Si at the Σ11 (332)[1-10] symmetric tilt grain boundary in bcc Mo (one segregated atom for every 0.93 nm² of boundary) was studied in r2SCAN meta-GGA (remark: not checked against measurements), where its surface segregation energy from a substitutional site in bulk Mo, solute at its most stable site on either fracture surface (negative if bound) equals -1.35 eV. Within r2SCAN meta-GGA, chlorine at the coincidence-lattice interface between the (001) faces of Mo and TiN (1 solute per 0.79 nm², 8:9 surface unit cell match, twist angle 45°, TiN strain -0.7% and -0.7%) (remark: not checked against measurements; an idealized interface, with no sites tried inside the TiN) is found to have a free-surface segregation energy in molybdenum, solute on the Mo fracture surface, referenced to a bulk substitutional site (negative if bound) of -6.81 eV.